Simulation summary

WC predicts that CsTlSnCl6 in F-43m has an electron effective mass of 0.49 electron masses.